compound & symmetry & experimental value & functional & remark & E$_{form}$ [eV/atom] \\
\hline
ScNb$_{2}$Mg & P4/mmm & - & PET-OMat-S (machine-learned potential) & - & 0.2 \\
La$_{2}$Se$_{3}$ & Fddd & La2Se3 (I-43d): formation enthalpy -933.5 kJ/mol & PBEsol & - & -1.9 \\
SrCaMgPBi & Cmc2$_{1}$ & - & PET-MAD-S 1.6 (machine-learned potential) & - & -1.1 \\
La$_{2}$Lu$_{4}$CuAg & I4mm & - & PET-OMat-S (machine-learned potential) & - & -0.1 \\
RaP$_{2}$O$_{6}$ & P-31m & - & r2SCAN & - & -2.4 \\
In$_{3}$Sn & I4/mmm & - & PET-OMat-S (machine-learned potential) & - & 0.0 \\
Ge$_{4}$SiC$_{3}$ & P3m1 & - & MACE-MPA-0 (machine-learned potential) & - & 0.4 \\
Cd$_{6}$S$_{2}$Te$_{3}$Se & Cm & - & PBEsol & - & -0.5 \\
TiGaAl$_{2}$ & I4/mmm & - & PET-OMat-S (machine-learned potential) & - & -0.4 \\
LaZnAl$_{2}$Si & I4mm & - & HSE06 & doubtful: it includes the strain energy of another functional's geometry & -0.5 \\
Be$_{2}$ZnCdTe$_{4}$ & Pc & - & HSE06 & - & -0.5 \\
Sr$_{2}$IrZn & R3m & - & MACE-MPA-0 (machine-learned potential) & - & -0.3 \\